GaAs [F-43m], ordered alloy with Se on 1 of 8 As sites, neutral Ga8As7Se cell of symmetry F-43m, in tension along [111], other stresses relaxed
functional: r²SCAN
min. Ga-Se distance at max. stress (neighbors defined at zero strain): 2.54 Å
max. Ga-Se interatomic distance at max. stress (zero-strain neighbor list): 3.17 Å
min. Ga-As distance at max. stress (neighbors defined at zero strain): 2.43 Å
max. Ga-As interatomic distance at max. stress (zero-strain neighbor list): 2.78 Å